First-principles data

a Ge vacancy near the interface of SiO2 on relaxed Si0.25Ge0.75(001), 2.1 Å into the Si0.25Ge0.75 from interface 2, at a site bonded to 2 Ge + 2 Si
functional: HSE06
remark: one site in one model; one charge is only metastable; not converged with the cell's size; this method missed its lab check
(+1/0) charge transition level above the VBM of Si₀.₂₅Ge₀.₇₅: -0.27 eV
trap depth below the Si₀.₂₅Ge₀.₇₅ conduction band edge, +1/0 transition: 1.10 eV
+1/0 trap level above the valence band edge of amorphous SiO₂: 4.11 eV
trap depth below the conduction band of amorphous SiO₂, +1/0 transition: 3.37 eV